First-principles data

Q: What does DFT-PBE give for rhombohedral Al5V (space group R-3c) (+2% biaxial strain in the (0001) plane)?
A: The (0001) out-of-plane strain is -0.963 %.

Q: What does DFT-PBEsol give for rhombohedral nickel trialuminide (space group R-3m) (+1.5% biaxial strain in the (0001) plane)?
A: The (0001) out-of-plane strain is -1.164 %.

Task: estimate the DFT-PBEsol result for rhombohedral NbBiLi2O6 (space group R3) (-1% biaxial strain in the (0001) plane).
Answer: (0001) out-of-plane strain 0.690 %

Q: What does DFT-PBE give for In5GaAlN7 (space group R3m) (+2.4% biaxial strain in the (0001) plane)?
A: The (0001) out-of-plane strain is -1.292 %.

Q: What does DFT-PBEsol give for trigonal WMo2Hf3C3N3 (space group P31m) (+2% biaxial strain in the (0001) plane)?
A: The (0001) out-of-plane strain is -0.576 %.

Q: What does DFT-PBE give for rhombohedral Ti2ZnMgO6 (space group R3) (+0.5% biaxial strain in the (0001) plane)?
A: The (0001) out-of-plane strain is -0.359 %.

Task: estimate the DFT-PBE result for MgSc2C2 (space group P-6m2) (-1% biaxial strain in the (0001) plane).
Answer: (0001) out-of-plane strain 0.263 %

Task: estimate the DFT-PBEsol result for Si6CGe5 (space group P3m1) (-1.5% biaxial strain in the (0001) plane).
Answer: (0001) out-of-plane strain 0.653 %